First-principles data

Within rev-vdW-DF2, AlB5N3Sb3 (space group Amm2, orthorhombic) (on the lattice of AlB5N3As3) (remark: doubtful) is found to have a near-Fermi-level density of states (DOS, window half-width ≈ 0.4 eV) of 0.273 states/eV per atom.

Ta6Pd7 (space group R-3m) was studied in EAM (force field) (remark: without LO-TO splitting), where its maximum zone-center phonon frequency (no LO-TO splitting) equals 288 cm^-1.

Within AM05, RbMgCuTe2 (space group I-4m2, tetragonal) is found to have a volume of 29.7 A^3/atom.

Within DD-RSH-CAM+SOC, CH6N3O4Re (space group P-1, triclinic) (at 6 GPa) is found to have a calculated direct band gap of 5.965 eV and a median photon energy hν for optical transitions of 11.36 eV.

FeTeCl7 (space group P1, triclinic) (at 4 GPa) was studied in rev-vdW-DF2, where its maximum site-projected spin moment equals 3.637 μ_B.

Within r²SCAN, YRh3B2 (space group P6/mmm) is found to have a calculated VBM–CBM gap of 0.00 eV.

Within TASK, CSe2 (space group Pa-3, cubic) (at 1 GPa) is found to have a calculated direct band gap of 3.273 eV.

V3Ag (space group Pm-3m, cubic) (at 7.5 GPa) was studied in GGA-PBEsol, where its near-Fermi-level density of states (DOS, window half-width ≈ 0.2 eV) equals 1.578 states/eV per atom and its Fermi velocity averaged over the Fermi surface equals 2.537 10⁵ m/s.

Te2O3F2 (space group P-1, triclinic) (+3.6% uniaxial strain along [100]) was studied in r2SCANh, where its calculated direct band gap equals 4.702 eV and its median photon energy hν for optical transitions equals 8.244 eV.

Ta6C3N (space group R3) was studied in PET-MAD-S 1.6 (machine-learned potential), where its C44 equals 120.1 GPa, its Voigt-Reuss-Hill Poisson ratio ν_VRH equals 0.307, its polycrystalline longitudinal sound velocity equals 5.010 km/s, its speed of sound (shear waves, polycrystal) equals 2.643 km/s and its θD from the mean sound velocity equals 377.1 K.

C6H3I3 (space group C2/c, monoclinic) was studied in DFT-LDA, where its reciprocal of the direction-averaged inverse hole effective mass equals 2.113 m0.

Within PET-OMAD-S (machine-learned potential), AgCuAl (space group Imma, orthorhombic) (remark: without LO-TO splitting) is found to have a maximum zone-center phonon frequency (no LO-TO splitting) of 475 cm^-1.

In2Al2N3Sb (space group R3m, rhombohedral) was studied in DFT-LDA, where its near-Fermi-level density of states (DOS, window half-width ≈ 0.2 eV) equals 0.201 states/eV per atom.

InAl3As2P2 (space group P3m1) was studied in HSE, where its conduction-band effective mass equals 0.35 m0.

L10 CoPt (+3% biaxial strain in the (001) plane) was studied in MACE-MPA-0 (machine-learned potential), where its strain energy per atom equals 20.02 meV atom⁻¹ and its average of the two in-plane principal stresses (tension taken as positive) equals 7.483 GPa.

SrPbPCl (space group Pmm2, orthorhombic) was studied in HSE, where its calculated direct band gap equals 1.798 eV and its median photon energy hν for optical transitions equals 4.417 eV.